{"compound": "Cu(111) (clean surface)", "system": "ordered monolayer of the alkyne C6H10 (R-C≡CH → RCC* + ½ H2, R = butyl), 4.55 molecules per nm², 1 per cell", "method": "rev-vdW-DF2", "remark": "this kind of calculation missed its lab check; such tilts were far too large", "chain tilt θ_t away from the perpendicular to the surface [deg]": 49}
{"compound": "clean (111) facet of Cu2O", "system": "ordered monolayer of the carboxylic acid C11H5F17O2 (R-COOH → RCOO* + H*, R = 1H,1H,2H,2H-perfluorodecyl, H* on a surface anion), 1.61 molecules per nm², 1 per cell", "method": "rev-vdW-DF2", "remark": "this kind of calculation missed its lab check; such tilts were far too large; a non-stoichiometric surface may be more stable; protons moved, so the layer isn't quite the equation's product; includes a rearrangement of the surface; the reference surface relaxed to a lower form", "chain tilt θ_t away from the perpendicular to the surface [deg]": 70}
{"compound": "bare Co(0001)", "system": "ordered monolayer of the alkyne C14H26 (R-C≡CH → RCC* + ½ H2, R = dodecyl), 3.81 molecules per nm², 1 per cell", "method": "rev-vdW-DF2", "remark": "this kind of calculation missed its lab check; such tilts were far too large", "chain tilt θ_t away from the perpendicular to the surface [deg]": 49}